Relaxed structures from a DFT study of Al on Si's site next to Cl on C's site in SiC (P63mc); 4H polytype, on the hexagonal site of C and the quasi-cubic site of Si

They can include metastable forms, forms that only their symmetry keeps from distorting, and reference structures, such as a clean host or a free molecule. Many lattices were held, and may come from another functional. Learned potentials proposed many of the starting structures, and made any amorphous part.

A supercell with the defect (1 Al, 79 C, 1 Cl and 79 Si atoms, charge -1, net moment 1 μB), relaxed in HSE06:
160
Lattice="-6.1558 10.6622 0 7.6948 -2.6655 -10.0772 -12.3116 -5.3311 0" pbc="T T T"
Si 0.002 -5.326 -10.076
Si -6.161 -0.001 -10.069
Si 0.002 -0.002 -10.072
Si -4.62 2.665 -10.065
Si -1.537 2.663 -10.073
Si -3.077 5.332 -10.071
Si 0.006 5.335 -10.072
C -6.204 -5.304 -8.211
C -3.022 -5.299 -8.194
C -7.701 -2.661 -8.188
C -4.625 -2.666 -8.192
C -1.529 -2.657 -8.196
C 1.543 -2.664 -8.187
C 4.617 -2.659 -8.196
C -9.235 -0.001 -8.195
C -6.162 0.001 -8.181
C -3.083 -0.002 -8.185
C 0.003 0.003 -8.184
C 3.072 0.002 -8.192
C -10.772 2.613 -8.212
C -7.692 2.665 -8.202
C -4.617 2.667 -8.179
C -1.538 2.667 -8.183
C 1.54 2.66 -8.197
C -6.14 5.336 -8.192
C -3.069 5.336 -8.183
C 0.002 5.332 -8.188
Si -4.611 -6.217 -8.144
Si 0 -3.553 -7.561
Si -6.166 -3.542 -7.566
Si -3.071 -3.527 -7.558
Si -4.625 -0.887 -7.555
Si -1.539 -0.884 -7.562
Si 1.535 -0.888 -7.561
Si 4.604 -0.884 -7.568
Si -9.225 1.772 -7.559
Si -6.159 1.776 -7.551
Si -3.078 1.775 -7.556
Si 0.001 1.78 -7.558
Si 3.075 1.778 -7.56
Si -7.668 4.436 -7.556
Si -4.606 4.446 -7.554
Si 1.541 4.435 -7.563
Si -3.075 7.111 -7.556
Si -0.005 7.104 -7.557
Si -7.704 -0.885 -7.548
Si -1.531 4.442 -7.544
C -7.729 -6.215 -5.66
C -9.238 -3.558 -5.662
C -6.169 -3.521 -5.662
C -3.078 -3.437 -5.697
C -10.769 -0.93 -5.686
C -7.711 -0.884 -5.654
C -4.635 -0.875 -5.661
C -1.532 -0.863 -5.666
C 1.526 -0.891 -5.665
C -12.371 1.769 -5.686
C -9.174 1.77 -5.693
C -6.147 1.769 -5.658
C -3.077 1.775 -5.663
C -0.001 1.778 -5.663
Cl -10.836 4.421 -5.679
C -7.597 4.396 -5.696
C -4.584 4.445 -5.661
C -1.523 4.437 -5.655
C -6.158 7.11 -5.664
C -3.079 7.113 -5.662
Si -7.721 -2.629 -5.035
Si -4.609 -2.639 -5.036
Si -1.535 -2.628 -5.05
Si -12.261 -0.001 -5.003
Si -9.288 0.01 -5.001
Si -6.171 0.002 -5.039
Si -3.086 0.004 -5.047
Si -0.005 0.012 -5.042
Si 3.041 0.007 -5.035
Si -7.679 2.665 -5.04
Si -4.612 2.665 -5.044
Si -1.538 2.669 -5.042
Si 1.534 2.663 -5.044
Si -6.122 5.322 -5.047
Si -3.05 5.329 -5.041
Si -4.618 7.994 -5.041
Si -1.542 7.991 -5.03
Si -6.41 -5.174 -4.93
Al -8.988 5.477 -4.943
Si -10.77 1.984 -4.777
C -9.241 -5.334 -3.151
C -3.085 -0.006 -3.159
C -0.001 -0.002 -3.154
C -4.62 2.666 -3.154
C -1.545 2.654 -3.154
C -3.082 5.334 -3.153
C -7.695 7.999 -3.152
C -4.617 7.994 -3.154
C -10.772 -2.666 -3.15
C -7.696 -2.671 -3.146
C -4.62 -2.665 -3.145
C -12.353 -0.03 -3.119
C -9.197 -0.03 -3.116
C -6.153 0 -3.149
C -13.85 2.664 -3.144
C -10.778 2.697 -3.068
C -7.7 2.663 -3.145
C -12.329 5.342 -3.118
C -6.157 5.332 -3.149
C -9.228 5.339 -3.038
Si -10.775 0.858 -2.573
Si -10.773 -4.442 -2.526
Si -7.72 -4.429 -2.493
Si -12.324 -1.782 -2.519
Si -9.224 -1.781 -2.508
Si -6.158 -1.772 -2.518
Si -3.077 -1.777 -2.52
Si -13.854 0.876 -2.51
Si -7.689 0.881 -2.51
Si -4.617 0.889 -2.527
Si -1.548 0.882 -2.535
Si -15.392 3.552 -2.519
Si -12.314 3.551 -2.5
Si -9.233 3.565 -2.493
Si -6.159 3.552 -2.523
Si -3.08 3.558 -2.529
Si -10.763 6.227 -2.496
Si -7.687 6.226 -2.487
Si -4.617 6.217 -2.524
Si -6.155 8.883 -2.527
C -10.758 -4.452 -0.641
C -12.31 -1.769 -0.634
C -9.226 -1.781 -0.624
C -6.152 -1.774 -0.622
C -13.853 0.893 -0.616
C -10.77 0.876 -0.628
C -7.689 0.892 -0.616
C -4.618 0.89 -0.629
C -1.554 0.878 -0.647
C -9.229 3.547 -0.598
C -15.389 3.552 -0.626
C -12.317 3.557 -0.608
C -6.155 3.554 -0.626
C -3.082 3.559 -0.638
C -13.849 6.223 -0.614
C -10.781 6.223 -0.604
C -7.683 6.226 -0.6
C -4.615 6.219 -0.627
C -9.232 8.882 -0.623
C -6.153 8.879 -0.639
Si -10.776 -2.671 -0.019
Si -12.307 0.002 -0.012
Si -9.238 -0.001 -0.008
Si -6.156 0.002 -0.002
Si -3.083 -0.001 -0.011
Si -0.001 0.004 -0.032
Si -10.773 2.648 -0.005
Si -4.616 2.667 -0.01
Si -1.534 2.66 -0.035
Si -15.389 5.327 -0.006
Si -6.15 5.328 -0.001
Si -3.079 5.331 -0.005
Si -4.619 7.995 -0.005
